Computed values

C-type Y2O3, complex of substitutional Si on the Y site and a vacancy on the O sublattice (Si_{Y}–V_{O}), charge +3, on the Y site with 6 O at 2.25 to 2.33 Å, atom: Y with 5 O at 2.13 to 2.49 Å, 2.4 Å from the defect | HSE06 ΔSCF on r2SCAN geometries (remark: such values missed their lab check, which had only other elements) | Y 3d binding energy shift with respect to the corresponding site in the pristine bulk: 1.29 eV | Y 3d core-level shift with respect to the site-averaged pristine bulk value: 1.38 eV